r²SCAN+rVV10 run on monoclinic P21/c phase of HfO2 with 1.56% uncompensated vacancies on the O sublattice, epitaxially matched to polar-phase (001) at 0% in-plane biaxial strain, oriented to minimize its own energy, Hf32O63 cell finished: Hf effective coordination number = 6.6, mean bond length around Hf = 2.123 Å, O effective coordination number = 3.4, mean bond length around O = 2.124 Å
r²SCAN+rVV10 run on orthorhombic (oIII, Pca2_1) Hf0.5Zr0.5O2 with 6.25% of its oxygen sites left vacant without charge compensation, zero pressure, one Hf16Zr16O60 SQS finished: Hf effective coordination number = 6.6, mean bond length around Hf = 2.130 Å, Zr effective coordination number = 6.0, mean bond length around Zr = 2.136 Å, O effective coordination number = 3.4, mean bond length around O = 2.131 Å
r²SCAN+rVV10 run on rutile-type TiO2 with 1 Hf substituted for Ti per 8 formula units, monoclinic Cm structure, constrained to the MoO2 lattice in the (110) film plane (remark: not checked against measurements; for one orientation of the dopants) finished: effective coordination number (ECoN) of Hf = 5.9, largest deviation of Hf from its ideal lattice site = 0.08 Å, largest deviation of O from its ideal lattice site = 0.13 Å
r²SCAN+rVV10 run on monoclinic P21/c phase of Hf0.25Zr0.75O2 with 3.12% uncompensated vacancies on the O sublattice, zero pressure, one Zr24Hf8O62 SQS finished: Hf effective coordination number = 6.8, mean bond length around Hf = 2.130 Å, Zr effective coordination number = 6.5, mean bond length around Zr = 2.139 Å, O effective coordination number = 3.4, mean bond length around O = 2.137 Å
r²SCAN+rVV10 run on polar orthorhombic (Pca21) HfO2 with uncompensated vacancies on 1.56% of the O sites, stress-free, Hf32O63 cell finished: Hf effective coordination number = 6.7, mean bond length around Hf = 2.130 Å, O effective coordination number = 3.4, mean bond length around O = 2.129 Å
r²SCAN+rVV10 run on monoclinic Hf0.5Zr0.5O2, space group P21/c, anion-doped with nitrogen (3.12% of anion sites) and containing 1.56% compensating oxygen vacancies, zero pressure, one Hf16Zr16O61N2 SQS finished: Hf effective coordination number = 6.6, mean bond length around Hf = 2.126 Å, Zr effective coordination number = 6.7, mean bond length around Zr = 2.142 Å, O effective coordination number = 3.4, mean bond length around O = 2.134 Å
r²SCAN+rVV10 run on tetragonal (P42/nmc) HfO2, clamped to the polar phase's (011) plane at +2% biaxial strain, in its own lowest orientation (remark: the tetragonal cell is distorted, and is tetragonal only on average) finished: Hf effective coordination number = 6.1, mean bond length around Hf = 2.115 Å, O effective coordination number = 3.1, mean bond length around O = 2.117 Å
r²SCAN+rVV10 run on polar orthorhombic (Pca21) Hf0.5Zr0.5O2, +3% biaxial strain relative to the polar phase's (001) plane, lowest-energy orientation for this phase, one Hf16Zr16O64 SQS cell finished: Hf effective coordination number = 6.5, mean bond length around Hf = 2.141 Å, Zr effective coordination number = 6.5, mean bond length around Zr = 2.155 Å, O effective coordination number = 3.3, mean bond length around O = 2.148 Å